DFT results

Formula	Symmetry	Theory	Bulk modulus [GPa]
orthorhombic InAlPSb	#25	PBEsol	60